Calculated properties

a-Si3N4 with 4.3 NH2/nm² and 4.3 NH/nm², bis(cyclopentadienyl)dihydridomolybdenum adsorbed, simulation cell cross-section 1.16 nm²; transition-state theory on HSE06-D3(BJ)//r²SCAN+rVV10 (remark: not checked against measurements; one patch of a glass that a learned potential made; the slab has a lower form); activation energy for molecular desorption from the Arrhenius equation at 250 °C 0.88 eV; log10 of the molecular desorption rate constant in s⁻¹ at 150 °C 6.7; log10 of the molecular desorption rate constant in s⁻¹ at 250 °C 8.7; log10 of the molecular desorption rate constant in s⁻¹ at 350 °C 10.1; log10 of the molecular desorption rate constant in s⁻¹ at 450 °C 11.0
bare W(110) slab, bis(tert-butylimido)bis(dimethylamido)molybdenum adsorbed on a full inhibitor layer of trimethoxy(propyl)silane (bound by Si(nPr)(OMe)3 → SiC5H13O2* + CH2O* + ½ H2; 2.0 per nm²), simulation cell cross-section 1.48 nm²; transition-state theory on r²SCAN+rVV10 (remark: not checked against measurements; with estimated vibrations); activation energy for molecular desorption from the Arrhenius equation at 250 °C 0.78 eV; log10(A_des / s⁻¹) for molecular desorption at 250 °C 19.7; log10 of the molecular desorption rate constant in s⁻¹ at 150 °C 10.4; log10 of the molecular desorption rate constant in s⁻¹ at 250 °C 12.2